Simulation summary

ωB97M-V/SMD//B3LYP-D4 with no outer waters predicts that aqueous [FeBr2(H2O)4]⁺ (octahedral, sextet) has a WBO(Fe–Br) of 0.60, a smallest Fe–O(water) Wiberg bond index (WBI) of 0.16 and a highest WBI among the Fe–H2O bonds of 0.22.